According to r2SCAN, intermetallic La11Mg9Co4 in Cmmm, no. 65 has a shear modulus of 19 GPa and a Young's modulus of 49 GPa.